Calculated properties

polar Pca2₁ ZrO$_{2}$ with cation-site fractions of 6.25% Mg and 12.5% Ta, zero stress, one Zr$_{26}$Ta$_{4}$Mg$_{2}$O$_{64}$ special quasirandom structure (SQS) by HSE06 (remark: not checked against measurements) -> calculated E$_{gap}$ (counting any defect levels) 5.13 eV
bilayer of MoSiGeN4 (N-Ge-N-Mo-N-Si-N from the bottom) on MoSiGeN4 (N-Si-N-Mo-N-Ge-N from the bottom) in AbBcBbA CbBaBbC stacking, atomic planes listed from the bottom, A/B/C for anions and a/b/c for cations by HSE06 on r2SCAN+rVV10 geometries (remark: not checked against measurements) -> calculated E$_{gap}$ 1.79 eV
two-layer slab of CdI$_{2}$-type ZnCl$_{2}$ stacked parallel as AbC AbC, atomic planes listed from the bottom, A/B/C for anions and a/b/c for cations by LDA (remark: not checked against measurements) -> calculated E$_{gap}$ 4.45 eV
anatase TiO$_{2}$ co-doped with 1 In on Ti and 1 Cl on O sites per 16 formula units, min-energy config. found, stress = 0, SG Pm by HSE06 on r2SCAN+rVV10 geometries (remark: not checked against measurements) -> calculated E$_{gap}$ 3.68 eV